Computed values

a-InGaZnO4 (low density, 5.24 g/cc), O atom (bonded to 3 In; 2.73 Å from the defect) at interstitial H (charge -1; as H on metal; nearest metals Ga at 1.6 Å, Zn at 2.4 Å, Zn at 2.4 Å, Zn at 2.8 Å and In at 3.0 Å) / HSE06 on r2SCAN geometries (remark: such values missed their lab check; a learned potential made the glass; usually not the lowest form at this charge) / quadrupole coupling C_Q of ¹⁷O: 2.74 MHz